First-principles data

Q: What does r2SCAN+rVV10 give for Cl2/m-ZrO2(-111) (clean surface) (molecular adsorption, coverage 0.75 nm⁻²) (remark: at best metastable, as a reacted form is lower in r2SCAN+rVV10)?
A: The E_def(surface) is 0.09 eV, the deformation energy of the adsorbate is 0.06 eV, the interaction energy (E_int) of the distorted fragments, adsorbate and surface is -0.89 eV, the Ec^nl contribution to E_ads is -0.24 eV, the change in zero-point energy upon adsorption is 0.02 eV and the highest harmonic ν̃ of the adsorbate is 411 cm-1.

Q: What does ωB97M-V//ωB97X-D3(BJ) give for the gas-phase dissociation NiF(acac)⁺ → Ni(acac) + F⁺ (acac: acetylacetonato) (remark: not checked against measurements; a ground state's spin is unsure; spin-contaminated)?
A: The fragmentation energy at 0 K is 13.27 eV.

Task: estimate the PBE0-D3(BJ)//ωB97X-D3(BJ) result for the gas-phase reaction e + IrHCl3 → IrHCl2 + Cl⁺ + 2e (remark: not checked against measurements).
Answer: thermodynamic threshold (T = 0 K) 15.43 eV

Task: estimate the rev-vdW-DF2//r2SCAN+rVV10 result for HfCl4 on hydroxylated m-HfO2(-111) (2.3 terminal OH, 2.3 bridging OH, 2.3 H2O per nm²) (molecular adsorption, coverage 0.76 nm⁻²) (remark: not checked against measurements; a bond of the surface opens).
Answer: energy of adsorption, negative when adsorption is favorable -2.27 eV

Task: estimate the PBEsol ΔSCF on r2SCAN geometries result for F on O's site in tetragonal SrTiO3 (space group I4/mcm) (charge +1, on the O site with 2 Ti at 1.96 Å and 4 Sr at 2.67 to 2.85 Å, atom: Sr with 11 O at 2.66 to 2.86 Å and 1 F at 2.67 Å, 2.7 Å from the defect) (remark: such values missed their lab check, which had only other elements).
Answer: ΔEB(Sr 3d) relative to the perfect crystal 0.11 eV

Task: estimate the rev-vdW-DF2 result for SiHCl2 adsorbate on Mo3Si(110), Si-terminated.
Answer: sum of net atomic Bader charges over the adsorbate -0.45 e, Δφ on adsorption at 1.35 nm² per adsorbate 0.48 eV and highest unscaled harmonic adsorbate frequency ω_max 1458 cm-1

Q: What does PBEsol give for randomly located oxygen interstitial defects (O_i) in PtSi (space group Pnma) (3.0 for every 100 atomic sites of the perfect crystal) (remark: the perfect host distorts too; part may come from the host's own distortion; many defects may have changed form on relaxing)?
A: The RMS atomic displacement from lattice sites is 0.21 Å, the largest principal strain against the perfect crystal at equal volume (in any cell, uncertain by up to 2 points) is 1.3 %, the mean coordination number (CN) of an interstitial with Si atoms is 2 and the mean coordination number (CN) of an interstitial with Pt atoms is 0.3.

Q: What does a collision-limit estimate on r2SCAN-D4//PBE0-D3(BJ) with Lindemann falloff give for the gas-phase reaction Pt(CH3)3Cp → Pt(CH3)3 + Cp (remark: not checked against measurements)?
A: The log10 of an upper bound on the rate constant in s⁻¹ at 300 °C, in 100 Pa of N2 is -5.1.

Q: What does r2SCAN+rVV10 give for Gd-doped polar orthorhombic Hf0.5Zr0.5O2 (Pca2₁) with Gd on 12.5% of cation sites and charge-compensating vacancies on 3.12% of O sites (fully relaxed, single Hf14Zr14Gd4O62 SQS) (remark: not checked against measurements)?
A: The arithmetic mean of the Voigt and Reuss bulk moduli is 207 GPa and the Hill shear modulus, GH is 90 GPa.

Task: estimate the r2SCAN result for Cu substituting for Sc at the Σ11 (113)[1-10] symmetric tilt grain boundary in L12 Al3Sc (0.9 solute atoms/nm²).
Answer: nearest-neighbour Cu–Al spacing (minimum) 2.41 Å, nearest-neighbour Cu–Sc spacing (minimum) 2.86 Å, Bader charge of the Cu solute -1.30 e and grain boundary expansion relative to the clean boundary, measured along the boundary normal -0.07 Å

Task: estimate the r2SCAN-D4/SMD//B3LYP-D4 result for HF2⁻ attack in aqueous solution that breaks the Si–Si bond of Si(OH)-Si below the dimer of a nine-atom Si(100) cluster passivated with hydrogen (associative pathway, 3 additional explicit waters, etchant concentration 1 mol/L) (remark: this method missed its lab check).
Answer: Δ‡G at 25 °C (greatest increase from the reactants or any preceding local minimum) 56.8 kJ mol⁻¹ and log10 k (Eyring, per bond, k in s⁻¹, 25 °C, 1 M etchant) 2.8

Q: What does B2GP-PLYP-D3(BJ)//ωB97X-D3(BJ) give for gaseous GeCl2(NEtMe) (name: dichloro(ethylmethylamido)germanium) (remark: not checked against measurements; the ion is at best metastable)?
A: The adiabatic ionisation potential (AIP) is 7.22 eV.

Q: What does HSE06-D3(BJ)//r2SCAN+rVV10 give for the etch step CHF3(g) → CF2 (near the surface, with no covalent bond to it) + F (on 1 Sn) + H (on 1 O) (CHF3 breaking its C-F bond) on pristine rutile SnO2(110) (A_cell = 1.29 nm²) (remark: not checked against measurements; sensitive to the slab's thickness)?
A: The activation energy from the adsorbed state is 0.76 eV, the ETS (relative to separated reactants) is 0.15 eV and the overall Ea (max. rise from any state to a later state) is 0.76 eV.

Q: What does RPBE//rev-vdW-DF2 give for adsorbed N atom on NiAl(110) with mixed Al–Ni termination (remark: the same calculation in rev-vdW-DF2 missed its lab check)?
A: The formation energy w.r.t. NH3(g) + H2(g) is 0.94 eV.

Q: What does scalar-relativistic CCSD(T) give for an isolated neutral Si–K atom pair (lowest-energy state found, zero impact parameter, as a function of c.m. collision energy) (remark: not checked against measurements)?
A: The minimum interatomic separation R_min in a collision at 1000 eV is 0.4307 Å and the minimum interatomic separation R_min in a collision at 3000 eV is 0.2675 Å.

Task: estimate the r2SCAN+rVV10 result for HfCl4 adsorbed on clean Cu(111) (in-plane cell area 0.88 nm²).
Answer: nearest-neighbour distance from the molecule's Hf to surface Cu 2.51 Å, nearest-neighbour distance from the molecule's Cl to surface Cu 2.43 Å, maximum Hf-Cl bond strain in the molecule on adsorption 8 % and Bader charge of the adsorbate -0.30 e

Q: What does r2SCAN give for a Zn atom (bonded to 4 O; 3.60 Å from the defect) at an O vacancy holding one H (charge +1; as H on metal; the missing O was bonded to 2 Ga and 1 Zn; nearest metals Ga at 2.0 Å, Ga at 2.0 Å, Zn at 2.9 Å, Ga at 3.2 Å and Ga at 3.3 Å) in amorphous InGaZnO_x (In/Ga/Zn molar ratio 1/3/2) (remark: not checked against measurements; a learned potential made the glass; without the cell's charged background, about 0.2 eV higher per unit of positive charge; with the core hole its sign may differ)?
A: The Zn 1s binding energy shift without final-state effects, relative to the Zn average in the defect-free film is -0.24 eV and the Zn 1s binding energy shift in the initial-state approximation, relative to the same atom without the defect is 0.20 eV.

Task: estimate the TASK result for interstitial H near the interface of HfO2 on In-terminated InP(001) (0.1 Å into the amorphous HfO2 from interface 2, the lower cation-terminated (001) face of InP against HfO2, bonded to 1 O at charge +1, bonded to 1 O at charge -1) (remark: one site in one model; includes a wider rearrangement of the stack; the H stays a proton, with its electrons on the stack's own atoms; the same calculation in HSE06 missed its lab check).
Answer: energy of the +1/-1 transition level relative to the valence-band edge of InP 1.37 eV

Q: What does r2SCAN give for an O atom (neighbours Ga at 1.81 Å (which has 4 O), Ga at 1.84 Å (4 O), Ga at 2.01 Å (5 O); 2.26 Å from the defect) at an O vacancy holding one H (charge +1; as H on metal; the missing O was bonded to 3 Ga; nearest metals Ga at 1.8 Å, Ga at 2.0 Å, Ga at 2.1 Å, Ga at 2.8 Å and Ga at 3.4 Å) in amorphous InGaZnO_x (In/Ga/Zn molar ratio 1/4/1) (remark: not checked against measurements; a learned potential made the glass; without the cell's charged background, about 0.2 eV higher per unit of positive charge; with the core hole its sign may differ)?
A: The O 1s binding energy shift without final-state effects, relative to the O average in the defect-free film is 0.43 eV and the O 1s binding energy shift in the initial-state approximation, relative to the same atom without the defect is 0.85 eV.

Q: What does ωB97X-D3(BJ) give for gaseous SiMe⁻ (triplet, anion of: methylsilicon)?
A: The Hirshfeld charge q(Si) is -0.67 e, the Hirshfeld charge of the methyl ligand is -0.33 e, the Hirshfeld ρs(Si) is 1.80 and the Hirshfeld spin population ρs(CH₃) is 0.20.

Task: estimate the r2SCAN+rVV10 result for Hf0.5Zr0.5O2 in the tetragonal P42/nmc phase with 6.25% aluminum and 6.25% tantalum substitution on the cation sublattice (in-plane lattice fixed to the polar phase's (001) plane at +2% biaxial strain, most stable orientation of this phase, one Hf14Zr14Al2Ta2O64 special quasirandom structure) (remark: the tetragonal cell is distorted, and is tetragonal only on average).
Answer: density ρ 7.910 g cm⁻³ and effective frequency of the polar lattice vibrations 268 cm-1

Task: estimate the r2SCAN+rVV10 on rescaled rev-vdW-DF2 geometries result for substitutional Si at a top-layer Al site of the Al/Ir-terminated IrAl(110) surface (remark: the same calculation in rev-vdW-DF2 missed its lab check on pure metals).
Answer: substitution energy of Si for Al relative to bulk Si and bulk Al 0.42 eV and seg. energy (ref. like site at depth 4.4 Å, negative favors this site) -0.66 eV

Task: estimate the r2SCAN-D4//ωB97X-D3(BJ) result for dissociative electron attachment to gas-phase C2F3I yielding C2F3⁻ + I (parent molecule: trifluoroiodoethylene) (remark: not checked against measurements).
Answer: thermodynamic threshold (T = 0 K) 0.67 eV

Q: What does PBEsol (partly with r2SCAN force constants) + T-matrix and Boltzmann transport give for copper in an interstitial position in AlAs (q = +1, defect density 1×10²⁰ cm⁻³, without phonon-carrier scattering) (remark: the same calculation in r2SCAN missed its lab check on dopants that give free carriers; the defect's scattering is probably a little low)?
A: The lattice thermal conductivity (T = 300 K, boundary mean free path Λb = 20 nm) is 5.85 W/m-K, the lattice thermal conductivity (T = 300 K, boundary mean free path Λb = 100 nm) is 11.0 W/m-K and the lattice thermal conductivity (T = 300 K, boundary mean free path Λb = 1000 nm) is 18.3 W/m-K.

Task: estimate the PBE0-D3(BJ)//ωB97X-D3(BJ) result for the gas-phase dissociative ionization e⁻ + Pt(PF3)4 → Pt(PF3)3⁺ + PF3 + 2 e⁻ (remark: not checked against measurements).
Answer: thermodynamic threshold (T = 0 K) 9.69 eV

Q: What does r2SCAN+rVV10//rev-vdW-DF2 give for (CH3)3CN-covered Si-terminated Mo5Si3(110) (slab cell with a surface area of 1.01 nm²) (remark: not checked against measurements; the surface itself rearranges; at best metastable in rev-vdW-DF2; a forced packing, past saturation)?
A: The adsorbate formation energy, averaged over all adsorbates at 6.0/nm², with respect to CH4(g), NH3(g) and H2(g) is 4.57 eV.

Q: What does rev-vdW-DF2 give for the reaction Ru(CH2CHCH2)* + O* → Ru* + CH2CHCH2O* on Ru(0001) (remark: the saddle is only one stage's, and another may be higher; DFT didn't follow the whole path)?
A: The Ru-C bond length in the transition state (breaking bond) is 3.04 Å, the transition-state C–O distance for the bond being formed is 1.45 Å, the abs(ν_imag) at the TS, rigid slab is 61 cm-1, the Q_ads^TS (Bader, net) is -0.54 e and the ZPE correction to Ea,fwd is 0.03 eV.

Q: What does HISS give for one F atom replacing one O atom in amorphous Ga-Zn oxide (Ga:Zn atomic ratio 5:1) (O site with O–Ga bonds of 1.85, 1.85 and 1.89 Å before defect formation, εF at the CBM, μ = ½E(F2) and ½E(O2)) (remark: a learned potential made the glass; not checked against measurements; one site in one model; a lower form of another sort isn't counted)?
A: The formation energy in charge state +1 is 1.21 eV.

Q: What does RPBE give for Rh self-diffusion along the coincidence interface of Rh(111) with O-terminated α-quartz SiO2(0001) (near-coincidence 13:4 cell, rotated through 13.9°, SiO2 layer under -1.5% and -1.5% in-plane strain) (remark: the same calculation in r2SCAN missed its lab check; an idealized interface)?
A: The Q along [-101] (formation + migration) is 1.74 eV and the Q along [1-21] (formation + migration) is 1.74 eV.

Q: What does r2SCAN give for ferroelectric Pca21-phase ZrO2 with uncompensated V_O (3.12% of O sites) ((111) film under +2% biaxial epitaxial strain, Zr32O62 cell) (remark: not checked against measurements)?
A: The unit-cell edge length a is 5.329 Å, the lattice constant b is 5.114 Å and the c-axis lattice constant is 5.114 Å.

Task: estimate the HSE06-D3(BJ)//r2SCAN+rVV10 with a CCSD(T) cluster correction result for the etch step (*O)SiF3 + CH2F2(g) → *OCH2F + SiF4(g) (CH2F2 breaking the last Si-O back bond; once the site has reacted with 2 HF) on amorphous SiO2 with 4.1 OH per nm² (at the Si that starts bonded to F at 1.56, F at 1.57, F at 1.57 and O at 1.60 Å, whose 1.60 Å bond breaks, 1.45 nm² cell) (remark: r2SCAN+rVV10 missed its lab check on barriers; one patch of a glass that a learned potential made; one site of one small amorphous model; the surface is metastable, as it has a lower form).
Answer: activation energy from the adsorbed state 2.27 eV, ETS (relative to separated reactants) 1.98 eV, energy barrier for the back reaction from the adsorbed product complex 2.20 eV and max(E_later − E_earlier) over all pairs of states on the reaction pathway, desorption included 2.27 eV

Task: estimate the r2SCAN+rVV10 result for a free-standing (010) film of 6 cation layers cut from monoclinic (P21/c) Hf0.5Zr0.5O2 (Hf and Zr in alternate planes, with 2 × (O replaced by 2 F) on each face per 27 Å² cell) (remark: not checked against measurements; the k-mesh can miss a band edge).
Answer: EA (bulk band edge, mean of both faces) 4.79 eV